Within r2SCAN+U, Reuss's bound at 300 K, Mg2Pd3Ti2O12 in P-1 is found to have a Reuss bulk modulus at 300 K by r2SCAN+U of 94.1 GPa.